Simulation summary

At the HSE06+SOC level, holes in barium tetragermanate [P321] shows a highest power factor normalised by the relaxation time at 300 K of 19 ×10¹⁰ W/(m K² s), a highest power factor normalised by the relaxation time at 600 K of 19 ×10¹⁰ W/(m K² s) and a highest power factor normalised by the relaxation time at 900 K of 17 ×10¹⁰ W/(m K² s).
According to HSE06+SOC, holes in 4H-Ge [P63/mmc] has a peak τ-scaled power factor σS²/τ at 300 K under the constraint abs(S) ≥ 100 μV K⁻¹ of 3.4 ×10¹⁰ W/(m K² s), a peak τ-scaled power factor σS²/τ at 600 K under the constraint abs(S) ≥ 100 μV K⁻¹ of 11 ×10¹⁰ W/(m K² s) and a peak τ-scaled power factor σS²/τ at 900 K under the constraint abs(S) ≥ 100 μV K⁻¹ of 25 ×10¹⁰ W/(m K² s).
According to r2SCAN+SOC, holes in SnPO3F [P21/c] has a peak τ-scaled power factor σS²/τ at 300 K under the constraint abs(S) ≥ 100 μV K⁻¹ of 6.8 ×10¹⁰ W/(m K² s).
According to r2SCAN+SOC, holes in BaLa2In2S7 [Pbam] has a peak τ-scaled power factor σS²/τ at 300 K under the constraint abs(S) ≥ 100 μV K⁻¹ of 14 ×10¹⁰ W/(m K² s).
At the r2SCAN+SOC level, holes in cesium difluorophosphate [Pnma] (remark: The holes are so heavy that they may hop rather than move in bands, which the calculation assumes) shows a highest power factor normalised by the relaxation time at 300 K of 3.5 ×10¹⁰ W/(m K² s), a highest power factor normalised by the relaxation time at 600 K of 2.7 ×10¹⁰ W/(m K² s) and a highest power factor normalised by the relaxation time at 900 K of 2.2 ×10¹⁰ W/(m K² s).
According to HSE06+SOC, electrons in Ba3YInS6 [R-3c] has a highest power factor normalised by the relaxation time at 300 K of 10 ×10¹⁰ W/(m K² s), a highest power factor normalised by the relaxation time at 600 K of 22 ×10¹⁰ W/(m K² s) and a highest power factor normalised by the relaxation time at 900 K of 28 ×10¹⁰ W/(m K² s).
According to HSE06+SOC, electrons in Cu2AuSbS4 [I-42m] has a peak τ-scaled power factor σS²/τ at 300 K under the constraint abs(S) ≥ 100 μV K⁻¹ of 1.0 ×10¹⁰ W/(m K² s) and a peak τ-scaled power factor σS²/τ at 600 K under the constraint abs(S) ≥ 100 μV K⁻¹ of 12 ×10¹⁰ W/(m K² s).
At the r2SCAN+SOC level, free carriers (electrons) in Bi2 Ge3 S6 [R3m] (remark: The undoped crystal's own electrons and holes change the coefficient by 10 μV/K or more up to 10²¹ per cm³ at 300 K, up to 10²¹ at 600 K and up to 10²¹ at 900 K, and the second set's often at heavier doping and lower temperature too. Those values, of which some even have their sign reversed, hang on the overlap, and on giving electrons and holes the same relaxation time. r2SCAN can close a real gap. HSE06 gives these bands no gap) shows a highest power factor normalised by the relaxation time at 300 K of 0.70 ×10¹⁰ W/(m K² s), a highest power factor normalised by the relaxation time at 600 K of 1.5 ×10¹⁰ W/(m K² s) and a highest power factor normalised by the relaxation time at 900 K of 1.7 ×10¹⁰ W/(m K² s).
At the r2SCAN+SOC level, holes in Pb5Zr4TiO15 [Cm] shows a highest power factor normalised by the relaxation time at 300 K of 7.9 ×10¹⁰ W/(m K² s), a highest power factor normalised by the relaxation time at 600 K of 20 ×10¹⁰ W/(m K² s) and a highest power factor normalised by the relaxation time at 900 K of 32 ×10¹⁰ W/(m K² s).
At the HSE06+SOC level, free carriers (electrons) in B1 O3 P1 Sr3 [P6_3/mmc] shows a highest power factor normalised by the relaxation time at 300 K of 9.6 ×10¹⁰ W/(m K² s) and a highest power factor normalised by the relaxation time at 600 K of 28 ×10¹⁰ W/(m K² s).
At the r2SCAN+SOC level, holes in Br3 Cs1 Yb1 [Pm-3m] (remark: The undoped crystal's own electrons and holes change the coefficient by 10 μV/K or more up to 10¹⁸ per cm³ at 300 K, up to 10²⁰ at 600 K and up to 10²¹ at 900 K, and the second set's often at heavier doping and lower temperature too. Those values, of which some even have their sign reversed, hang on the gap, and on giving electrons and holes the same relaxation time. r2SCAN usually makes a gap too narrow. HSE06 gives these bands a gap of 2.36 eV; The holes are so heavy that they may hop rather than move in bands, which the calculation assumes) shows a highest power factor normalised by the relaxation time at 900 K of 0.00067 ×10¹⁰ W/(m K² s).
At the r2SCAN+SOC level, holes in MoTe2 [P-6m2] (remark: The undoped crystal's own electrons and holes change the coefficient by 10 μV/K or more up to 10¹⁹ per cm³ at 900 K, and the second set's often at heavier doping and lower temperature too. Those values hang on the gap, and on giving electrons and holes the same relaxation time. r2SCAN usually makes a gap too narrow. HSE06 gives these bands a gap of 1.17 eV) shows a highest power factor normalised by the relaxation time at 300 K of 9.7 ×10¹⁰ W/(m K² s), a highest power factor normalised by the relaxation time at 600 K of 23 ×10¹⁰ W/(m K² s) and a highest power factor normalised by the relaxation time at 900 K of 40 ×10¹⁰ W/(m K² s).
At the HSE06+SOC level, holes in manganese tetraphosphide [Cc] shows a peak τ-scaled power factor σS²/τ at 300 K under the constraint abs(S) ≥ 100 μV K⁻¹ of 5.5 ×10¹⁰ W/(m K² s).
According to HSE06+SOC, holes in CdC4N2H4Cl2 [C2/m] has a highest power factor normalised by the relaxation time at 300 K of 17 ×10¹⁰ W/(m K² s), a highest power factor normalised by the relaxation time at 600 K of 35 ×10¹⁰ W/(m K² s) and a highest power factor normalised by the relaxation time at 900 K of 45 ×10¹⁰ W/(m K² s).
At the r2SCAN+SOC level, free carriers (electrons) in B1 Ca2 Cl1 O3 [P2_1/c] shows a highest power factor normalised by the relaxation time at 300 K of 3.4 ×10¹⁰ W/(m K² s).
According to r2SCAN+SOC, holes in GaAl3O6 [R-3] has a highest power factor normalised by the relaxation time at 600 K of 39 ×10¹⁰ W/(m K² s).